r2SCAN+D3(BJ) predicts that NbSe2 (Fmm2) has a mass density of 6.235 g/cm^3, a mean NN distance of 2.597 Å, an a-axis lattice constant of 3.469 Å, a lattice constant b of 12.91 Å, a cell parameter along the c axis of 5.966 Å and an average Se-site bond length (4 nearest neighbors) of 2.780 Å. In the lab, NbSe2 (2H, P63/mmc) shows a density of 6.3 g/cm³.